First-principles data

- hexagonal Au3LaTh6 (P63mc): r2SCAN ΔEf -0.4 eV per atom
- tetragonal Lu2Mg3Y (P4/mmm): r2SCAN ΔEf -0.1 eV per atom
- monoclinic Cu2O5P (C2/c): r2SCAN ΔEf -1.4 eV per atom
- orthorhombic Cl2Mn (Pnnm): r²SCAN+U ΔEf -1.6 eV per atom; vs observed: Cl2Mn (scacchite, R-3m): formation enthalpy = -481.3 kJ/mol (298.15 K)
- trigonal Br6RaTh (P-31c): r²SCAN+rVV10 ΔEf -2.1 eV per atom
- ScNbN2 (R-3m): r2SCAN ΔEf -1.7 eV per atom
- orthorhombic CoK2O3 (Cmce): r²SCAN+U ΔEf -1.4 eV per atom
- D019 Ni3Zr (P63/mmc): r2SCAN ΔEf -0.4 eV per atom
- Sillén-type BaBiBrO2 (Cmcm): r²SCAN+rVV10 ΔEf -2.2 eV per atom
- ScBeSi (P63/mmc): r2SCAN ΔEf -0.6 eV per atom
- monoclinic CaEuN2 (C2/m): r2SCAN ΔEf -1.0 eV per atom
- monoclinic F2HK (C2): r2SCAN ΔEf -2.4 eV per atom; vs observed: F2HK (I4/mcm): formation enthalpy = -219.98 kcal/mol (298 K)
- triclinic CdCoHgO6W (P1): r²SCAN+U ΔEf -1.4 eV per atom
- Rb2HfSe3 (Cmc21): PBE ΔEf -1.4 eV per atom
- tetragonal N2Na2Ti (I-42d): HSE06 ΔEf -0.8 eV per atom
- triclinic Ga11Ge7Hg7P25 (P1): r2SCAN ΔEf -0.2 eV per atom
- KTlAl2O4 (P2221): r2SCAN ΔEf -2.6 eV per atom
- tetragonal C2NbV (I41/amd), nonmagnetic calculation: r2SCAN ΔEf -0.5 eV per atom
- K3TaS4 (I-43m): r²SCAN+rVV10 ΔEf -1.4 eV per atom
- trigonal CaMg4NdSb4 (P-3m1): r²SCAN+rVV10 ΔEf -0.8 eV per atom
- Cs(BF4)F2 (I-4m2): r2SCAN ΔEf -2.3 eV per atom
- cubic AsBeCsO4 (F-43m): r2SCAN ΔEf -2.0 eV per atom
- Na2VTeO6 (Ima2): r2SCAN ΔEf -1.9 eV per atom
- rhombohedral AlLuO3 (R-3c): r²SCAN+D3 ΔEf -3.6 eV per atom
- trigonal C8F15N3Si6 (P-3): r²SCAN+rVV10 ΔEf -2.2 eV per atom
- triclinic Al2FeNi3Si2 (P1): r2SCAN ΔEf -0.5 eV per atom
- rhombohedral AlCuS2 (R3m): r2SCAN ΔEf -0.9 eV per atom
- ScF3 (R-3c): r2SCAN ΔEf -4.3 eV per atom; vs observed: ScF3 (Pm-3m): formation enthalpy = -1629.2 kJ/mol, or -4.2214 eV/atom (298 K)
- tetragonal O5STi (P4/nmm), nonmagnetic calculation: r²SCAN+U ΔEf -2.2 eV per atom; vs observed: O5STi (phase not stated): formation enthalpy = -1637 kJ/mol (298 K)
- monoclinic Cr2O4Si (C2/c): r²SCAN+U ΔEf -2.2 eV per atom
- orthorhombic C3GaGd3 (Pmma): r2SCAN ΔEf -0.5 eV per atom
- monoclinic KO5PTc (C2/c): r2SCAN ΔEf -2.1 eV per atom